Calculations on a neutral N-on-C antisite (N_C) in Hf₂CN in No. 160 (28-atom cell, from the pure elements) with optB88-vdW (remark: doubtful: it includes the strain energy of another functional's geometry) yield a formation energy of -2.76 eV.

With HSE06, we obtain for a neutral Ti-site vacancy (V_Ti) in K₂TiS₃ in No. 15 (24-atom cell, from the pure elements) (remark: doubtful: it includes the strain energy of another functional's geometry) a formation energy of 6.41 eV.

Calculations on a neutral Hf-on-Cr antisite in HfTi3CrC5 in R3m (40-atom cell, from the pure elements) with r2SCAN (remark: doubtful: a missing or small moment may come from starting with too little spin, or none) yield a formation energy of -2.05 eV.

Calculations on a neutral Te-on-Ti antisite (Te_Ti) in a sheet of TiGeTe₄ (36-atom cell, from the pure elements) with PET-MAD-S 1.6+D3(BJ) (machine-learned potential) yield a formation energy of 3.86 eV.

Calculations on a neutral S self-interstitial (Sᵢ) in CaSb₂S₄ in No. 1 (28-atom cell, from the pure elements) with HSE06 (remark: doubtful: it includes the strain energy of another functional's geometry) yield a formation energy of 0.72 eV.

Calculations on a neutral interstitial H atom (Hᵢ) in ordered Mg₀.₅Zn₀.₅Ga₃ in No. 123 (32-atom cell, from the pure elements) with vdW-DF3-opt2 (remark: doubtful: it includes the strain energy of another functional's geometry) yield a formation energy of 0.68 eV.

With PBEsol, we obtain for a neutral Se-on-S antisite (Se_S) (site 2 of 5) in Zn₈S₅SeTe₂ in No. 156 (48-atom cell, from the pure elements) a formation energy of 0.23 eV.

Calculations on a neutral W-site vacancy (V_W) in Nb₃W in No. 166 (32-atom cell, Nb-rich) with r2SCAN+SOC (remark: doubtful: it includes the strain energy of another functional's geometry) yield a formation energy of 3.42 eV.

Calculations on a neutral Cd-site vacancy (V_Cd) (site 2 of 2) in MgCd₂Zn₄O₇ in No. 8 (42-atom cell, from the pure elements) with r2SCAN+D3(BJ) yield a formation energy of 3.97 eV.

Calculations on a neutral Tl-site vacancy (V_Tl) in B2 SmTl (32-atom cell, Sm-rich) with PBEsol yield a formation energy of 0.44 eV.

Calculations on a neutral O interstitial in AgCu6In in P-6m2 (24-atom cell, from the pure elements) with PBEsol yield a formation energy of -0.24 eV.

Calculations on a neutral F interstitial in Fr2CuF6 in Fm-3m (36-atom cell, from the pure elements) with r2SCAN (remark: doubtful: the cells may differ in a second way, such as a distortion that only some of them made, so their differences needn't come from the stated change) yield a formation energy of 0.47 eV.